Computed values

Crystal  Space group  Method  Result
TiHfPb2O6  P4/mmm, No. 123  DFT (PBEsol)  volume 13.1 Å³ per atom
Al2TiBiO6  R3, No. 146  DFT (PBEsol)  density of states within about 0.2 eV of the Fermi level 0.526 states/eV per atom; spin polarisation near the Fermi level 99.70 %; largest spin moment on one atom 0.724 μB